Computed values

Formula & System & Theory & Remark & Result \\
\hline
H$_{2}$ interstitial in amorphous In-Ga oxide with a cation ratio of In:Ga = 3:1 & mean of void-adjacent sites & hybrid DFT (HSE06) & a learned potential made the glass; not checked against measurements & lowest single-hop E$_{a}$ (H$_{2}$ → metal–H + OH, q = 0) 0.61 eV; lowest single-jump migration energy E$_{m}$ of H$_{2}$ (charge 0) 0.75 eV \\
W_3 cluster on monolayer WSe$_{2}$ & no reaction with the surface & r2SCAN+rVV10 & this method missed its lab check & energy of the heaped or upright form less the flat-lying form 0.09 eV \\
tetragonal P42/nmc ZrO$_{2}$ with Al substituting 6.25% of the cation sites and charge-compensating vacancies on 1.56% of the O sites & zero external stress, random alloy modelled by one Zr$_{30}$Al$_{2}$O$_{63}$ SQS & DFT (LDA) & the same calculation in r2SCAN+rVV10 missed its lab check & mean static dielectric constant at fixed strain 36.4; smallest principal component of the clamped static dielectric tensor 21.6; intermediate principal static dielectric constant (strain-clamped) 40.8; maximum principal static dielectric constant, strain-clamped 46.7 \\
free pair of neutral bromine and cesium atoms & lowest electronic state obtained, classical binary collision, repulsive part of the potential only, energy in the centre-of-mass frame & scalar-relativistic CCSD(T) & not checked against measurements & cross section for momentum transfer at an energy of 100 eV 5.75 Å²; cross section for momentum transfer at an energy of 300 eV 3.45 Å² \\
CH$_{3}$CH$_{2}$CH$_{2}$CH$_{3}$* → CH$_{3}$CH$_{2}$CH$_{2}$CH$_{2}$* + H* on Ni/Si-terminated NiSi(111) & - & rev-vdW-DF2 & this method missed its lab check & activation energy from the adsorbed reactant 1.25 eV; transition-state energy relative to the gas-phase reactant 0.82 eV \\
single Re atom on freestanding 1H-phase MoS$_{2}$ monolayer with both S atoms removed from each of two neighbouring columns & at the first-order saddle point of the penetration path & r2SCAN+rVV10 & - & vertical distance from the sheet midplane 0.00 angstrom; q$_{Bader}$(Re) -0.05 e; Hirshfeld magnetic moment of Re 0.20 μB; total spin moment of the cell 1 μB; shortest rhenium–molybdenum distance 2.27 angstrom; shortest rhenium–sulfur distance 2.44 angstrom \\
amorphous Ga-Zn oxide (Ga:Zn = 5:1) & O atom (bonded to 3 Ga; 3.15 Å from the defect) at an O vacancy (charge 0; the missing O was bonded to 3 Ga; nearest metals Ga at 1.4 Å, Ga at 1.5 Å, Ga at 2.1 Å, Ga at 3.2 Å and Ga at 3.3 Å) & HSE06 on r2SCAN geometries & such values missed their lab check; a learned potential made the glass & ¹⁷O NMR quadrupolar coupling parameter C_Q 4.83 MHz \\
free pair of neutral rubidium and tungsten atoms & lowest electronic state found, unrestricted calculation & scalar-relativistic ωB97M-V & unlike r2SCAN's & number of spin-up minus spin-down electrons with the atoms 0.35 Å apart 1; number of spin-up minus spin-down electrons with the atoms 1.8 Å apart 3 \\